DFT results

We ran RPBE on In at the Σ27 (115) symmetric tilt grain boundary (tilt axis [1-10]) in fcc Cu (Γ = 1/1.00 atoms/nm²) (remark: only its sign in r2SCAN was checked against measurements) and found that its change in Griffith work of interfacial separation per solute atom (Rice-Wang, negative if embrittling), solute at the energetically preferred site on either fracture surface is -0.57 eV.